LDA run on MnIr2 (P-3m1) finished: spin-spiral wavenumber q (generalised Bloch theorem) = 880 ° per nm
LDA+U run on tetragonal TiTaO₄ (I4₁md, no. 109) (remark: with a gain too small to trust) finished: spin-spiral wavenumber q (generalised Bloch theorem) = 324 ° per nm
LDA+U run on trigonal ZnFeIn₂Ga₂O₇N (P3m1, no. 156) finished: spin-spiral wavenumber q (generalised Bloch theorem) = 724 ° per nm
LDA run on trigonal MnIr₄Ga (P3̄m1, no. 164) finished: spin-spiral wavenumber q (generalised Bloch theorem) = 882 ° per nm
LDA+U run on monoclinic Fe₂TiO₅ (iron(III) titanate) (C2/m, no. 12) finished: spin-spiral wavenumber q (generalised Bloch theorem) = 437 ° per nm
LDA+U run on Zn11Fe2O14 (R3m) finished: spin-spiral wavenumber q (generalised Bloch theorem) = 373 ° per nm
LDA+U run on MgVO2 (Pmmn) finished: spin-spiral wavenumber q (generalised Bloch theorem) = 0 ° per nm
LDA+U run on rhombohedral Ni₃TeO₆ (trinickel tellurate) (R3, no. 146) finished: spin-spiral wavenumber q (generalised Bloch theorem) = 0 ° per nm
LDA+U run on FeInO3 (R3m) finished: spin-spiral wavenumber q (generalised Bloch theorem) = 358 ° per nm
LDA+U run on monoclinic Na₆Li₂Co₅MnW₆O₂₈ (Cm, no. 8) finished: spin-spiral wavenumber q (generalised Bloch theorem) = 419 ° per nm
LDA run on orthorhombic MnPdGe (Pnma, no. 62) finished: spin-spiral wavenumber q (generalised Bloch theorem) = 155 ° per nm